Calculated properties

zinc blende gallium phosphide (space group F$\bar{4}$3m), $\mathrm{v_{P}}$, net spin 0 μB at charge +3 and 1 μB at charge +2
functional: DD-r2SCAN
remark: one charge is never the lowest (negative U)
mass-weighted displacement ΔQ between charge states +3 and +2: 4.24 amu^½ Å
largest atom displacement on changing charge state, +3/+2: 0.26 Å

hexagonal La2O3 (space group P-3m1), N on O's site, net spin 2 μB at charge +3 and 1 μB at charge +2
functional: DFT-HSE06
remark: one charge is never the lowest (negative U)
mass-weighted displacement ΔQ between charge states +3 and +2: 4.62 amu^½ Å
largest atom displacement on changing charge state, +3/+2: 0.39 Å

HfZrO4 (space group Pc), Rh on Hf's site, net spin 1 μB at charge -2 and 0 μB at charge -3, in a metastable form at charge -3
functional: HISS
mass-weighted displacement ΔQ between charge states -2 and -3: 4.09 amu^½ Å
largest atom displacement on changing charge state, -2/-3: 0.63 Å

baddeleyite-type hafnia, $\mathrm{H_{i}}$-$\mathrm{O_{i}}$, net spin 1 μB at charge 0 and 0 μB at charge -1
functional: HISS
remark: one charge is never the lowest (negative U)
mass-weighted displacement ΔQ between charge states 0 and -1: 3.62 amu^½ Å
largest atom displacement on changing charge state, 0/-1: 0.21 Å